{"formula": "rhombohedral Sb", "sg": "No. 166", "case": "+2% (0001) biaxial strain, out-of-plane dimension fixed", "xc": "PBE+D3", "remark": "doubtful", "N(E) within ~0.2 eV of EF [states/eV per atom]": 0.064}
{"formula": "CuGaO2", "sg": "P3m1", "case": "at 4 GPa", "xc": "PBEsol+U", "N(E) within ~0.2 eV of EF [states/eV per atom]": 0.252, "average Fermi velocity [10⁵ m/s]": 1.540, "near-EF spin polarization [%]": -37.57, "largest atomic spin magnetic moment [Bohr magnetons]": 0.078}
{"formula": "PtNiGeSi", "sg": "P21", "case": "-2.25% uniaxial strain along [100]", "xc": "SCAN", "N(E) within ~0.2 eV of EF [states/eV per atom]": 0.437}
{"formula": "rutile NbO2", "xc": "TPSS", "N(E) within ~0.2 eV of EF [states/eV per atom]": 0.513}
{"formula": "cubic AlCo", "sg": "No. 198", "xc": "GGA-PBEsol", "N(E) within ~0.2 eV of EF [states/eV per atom]": 0.776, "isotropic shear modulus μ (Hill approximation) [GPa]": 91.73, "polycrystalline Young's modulus (Hill) [GPa]": 235.0, "elastic constant C11 [GPa]": 315.5, "elastic constant C12 [GPa]": 110.1, "elastic constant C44 [GPa]": 85.08, "measured": "AlCo (B2, Pm-3m): Young's modulus 294 GPa"}
{"formula": "hexagonal GePd2", "sg": "No. 194", "case": "external pressure of 2.5 GPa", "xc": "GGA-PBEsol", "N(E) within ~0.2 eV of EF [states/eV per atom]": 0.499}
{"formula": "rock-salt InTe", "case": "-1.2% isotropic strain within the (001) plane", "xc": "GGA-PBEsol", "N(E) within ~0.2 eV of EF [states/eV per atom]": 0.441, "average Fermi velocity [10⁵ m/s]": 10.32, "strain energy [meV per atom]": 2.922, "avg. in-plane stress (+ = tension) [GPa]": -1.288}
{"formula": "MoPI", "sg": "P-6m2", "case": "at 6 GPa", "xc": "PBE+D3(BJ)", "N(E) within ~0.2 eV of EF [states/eV per atom]": 0.566}